First-principles data

Q: What does PBE+D4 give for S in Pm-3m?
A: The electronic density of states near the Fermi level (within about 0.2 eV) is 0.451 states/eV per atom and the mean Fermi velocity ⟨vF⟩ is 14.88 10⁵ m/s.

Q: What does optB88-vdW give for Zr2NbN3 in Immm (+2.4% biaxial strain in the (001) plane)?
A: The electronic density of states near the Fermi level (within about 0.2 eV) is 0.379 states/eV per atom.